{"formula": "Cd3Ga3Si2SbO14", "sg": "P321", "xc": "GW (G₀W₀@r2SCAN)", "photon energy at which the absorption coefficient reaches 10 μm⁻¹ [eV]": 5.482, "R(589 nm) [%]": 7.851, "real refractive index (589 nm)": 1.778, "extinction coefficient k at 589 nm": 0.000, "real refractive index (193 nm)": 2.011, "extinction coefficient k at 193 nm": 0.289}
{"formula": "YbI2", "sg": "No. 58", "case": "under +5.4% shear between [001] and [100]", "xc": "r2SCAN", "photon energy at which the absorption coefficient reaches 10 μm⁻¹ [eV]": 5.005, "R(589 nm) [%]": 11.71, "real refractive index (589 nm)": 2.040, "extinction coefficient k at 589 nm": 0.000, "real refractive index (193 nm)": 2.562, "extinction coefficient k at 193 nm": 1.472}
{"formula": "Al4CO4", "sg": "No. 36", "case": "uniaxial strain ∥ [100]: -0.5%", "xc": "r2SCAN", "photon energy at which the absorption coefficient reaches 10 μm⁻¹ [eV]": 5.679, "R(589 nm) [%]": 8.308, "real refractive index (589 nm)": 1.810, "extinction coefficient k at 589 nm": 0.000, "real refractive index (193 nm)": 2.279, "extinction coefficient k at 193 nm": 0.389, "experiment": "unstrained Al4CO4 (orthorhombic): refractive index 2.01 (at 589 nm, greatest principal value)"}
{"formula": "LuTaO4", "sg": "No. 141", "xc": "HSE06", "photon energy at which the absorption coefficient reaches 10 μm⁻¹ [eV]": 7.065, "R(589 nm) [%]": 9.719, "real refractive index (589 nm)": 1.906, "extinction coefficient k at 589 nm": 0.000, "real refractive index (193 nm)": 2.374, "extinction coefficient k at 193 nm": 0.012}